Simulation summary

Task: estimate the r2SCAN+rVV10 result for HfCl4 adsorbed on a full inhibitor layer of CF3C2H4SH (bound by CF3C2H4SH → C3H4SF3* + ½ H2; 6.1 per nm²), less one molecule per cell, on W(110) (clean surface) (simulation cell cross-section 1.48 nm²) (remark: the reference layer relaxed to a lower form).
Answer: smallest separation between an Cl atom of the molecule and an F atom of an inhibitor 3.18 Å, h(Hf) of the precursor above the uppermost heavy atom of the unperturbed layer 2.1 Å and net Bader charge on the adsorbed molecule 0.04 e